Simulation summary

silicon strained by +0.36% and containing 9×10¹⁴ aluminum atoms per cm³ was studied in effective-mass theory with HSE06 parameters and dopant level (remark: the next with an even envelope), where its spacing to the next energy level equals 26.3 meV.